Simulation summary

SevenNet-0 (machine-learned potential) run on Al2Si2S3O3 (P1) (remark: doubtful: the cell and its end members may not have kept one structure) finished: ΔE_mix vs. P-31m AlSiO3 and P-31m AlSiS3 = 96.02 meV per atom
vdW-DF3-opt1 run on Al2Si2SO5 (Cm) finished: ΔE_mix vs. P-31m AlSiO3 and P-31m AlSiS3 = 64.27 meV per atom